We ran HISS on Ti4TaCrC4 (P3m1) (remark: doubtful) and found that its highest spin moment of any atom is 2.755 Bohr magnetons.
We ran MACE-MPA-0 (machine-learned potential) on monoclinic MoCo2IrSi5 (Cm) and found that its arithmetic mean of the Voigt and Reuss shear moduli is 49.09 GPa, its E_VRH is 134.5 GPa, its ν_VRH is 0.370, its aggregate compressional wave velocity VP is 5.840 km/s, its S-wave velocity of the polycrystalline material is 2.652 km/s and its Debye temperature ΘD from the average sound velocity is 365.5 K.
When trigonal Zn2NiO3 (P-3m1) is calculated with SevenNet-l3i5 (machine-learned potential), the elastic stiffness c44 is 52.88 GPa, the ν_VRH is 0.342, the aggregate compressional wave velocity VP is 6.309 km/s, the S-wave velocity of the polycrystalline material is 3.090 km/s and the Debye temperature ΘD from the average sound velocity is 481.4 K.
We ran rev-vdW-DF2 on monoclinic Sn2TiTe2Se4 (C2/m) (under biaxial strain of -3% in the (001) plane) (remark: doubtful: it relaxed to a cell whose proportions differ from the given one's by over 8%) and found that its near-Fermi-level density of states (DOS, window half-width ≈ 0.2 eV) is 0.617 states/eV per atom, its strain energy is 8.859 meV/atom and its mean in-plane stress σ∥ (positive = tensile) is -1.943 GPa.
When orthorhombic Co2Pt2NiAl5 (Amm2) (+1.2% axial strain in the [010] direction) is calculated with r2SCAN (remark: doubtful), the highest spin moment of any atom is 1.000 Bohr magnetons.
We ran SevenNet-0 (machine-learned potential) on orthorhombic CaGd3Se4 (Cmmm) (remark: not the ground state; without LO-TO splitting) and found that its highest optical phonon frequency at Γ is 178 1/cm.
When monoclinic Mn4Pd8MgGaBi2 (C2/m) is calculated with PBEsol, the net spin moment is 1.08 μB per atom.
When trigonal NbMoCo (P3m1) is calculated with r2SCAN, the calculated band gap is 0.00 eV.